First-principles data

When tetragonal BaTiO3 (100) with a cubic CsPbF3 (110) overlayer, fit 3 is calculated with r²SCAN+rVV10, the interface separation energy is 1.44 J m-2, the minimum atom–atom distance between film and substrate is 1.94 angstrom and the interface dipole potential step ΔV is -0.663 eV.